{"formula": "O6PbTeZn", "sg": "P312, trigonal", "xc": "MS-B86bl", "density of electronic states g(E) within roughly 0.2 eV on either side of the Fermi level [states/eV per atom]": 0.240}
{"formula": "Zr4Ti2BSb2", "sg": "Amm2", "case": "+2% biaxial strain in the (100) plane", "xc": "r2SCAN", "density of electronic states g(E) within roughly 0.2 eV on either side of the Fermi level [states/eV per atom]": 0.395, "strain energy [meV atom⁻¹]": 10.18, "half-trace of the in-plane stress tensor (compression negative) [GPa]": 4.127}
{"formula": "Ag5Al2", "sg": "I4/mmm, tetragonal", "case": "7.5 GPa", "xc": "HSE03", "density of electronic states g(E) within roughly 0.2 eV on either side of the Fermi level [states/eV per atom]": 0.207}
{"formula": "Co3Ni", "sg": "P-6m2, hexagonal", "case": "(0001) biaxial strain, ε = +1%", "xc": "WC", "density of electronic states g(E) within roughly 0.2 eV on either side of the Fermi level [states/eV per atom]": 0.985, "⟨vF⟩ [10⁵ m/s]": 2.982, "spin polarization P close to the Fermi level [%]": -68.06, "highest spin moment of any atom [Bohr magnetons]": 1.690}
{"formula": "Al4Ni5W", "sg": "P4/mmm, tetragonal", "xc": "r2SCAN+SOC", "density of electronic states g(E) within roughly 0.2 eV on either side of the Fermi level [states/eV per atom]": 0.588}
{"formula": "CoNiRhV", "sg": "Pmmm, orthorhombic", "case": "lattice parameters set to VRhCoPt values", "xc": "PBEsol", "remark": "doubtful", "density of electronic states g(E) within roughly 0.2 eV on either side of the Fermi level [states/eV per atom]": 0.722, "⟨vF⟩ [10⁵ m/s]": 2.471, "spin polarization P close to the Fermi level [%]": -66.77, "highest spin moment of any atom [Bohr magnetons]": 1.069, "magnetocrystalline anisotropy energy (MAE, easy axis positive) [meV atom⁻¹]": 0.026, "magnetocrystalline anisotropy energy density (positive for an easy axis) [MJ/m³]": 0.321}
{"formula": "CdCu4Ni", "sg": "P4/mmm, tetragonal", "case": "lattice parameters set to Pt4NiCd values", "xc": "LDA", "density of electronic states g(E) within roughly 0.2 eV on either side of the Fermi level [states/eV per atom]": 0.443}
{"formula": "Se5Sn3Te", "sg": "Cm, monoclinic", "case": "lattice parameters set to Mo3Se5Te values", "xc": "r2SCAN+D3(BJ)", "density of electronic states g(E) within roughly 0.2 eV on either side of the Fermi level [states/eV per atom]": 0.425}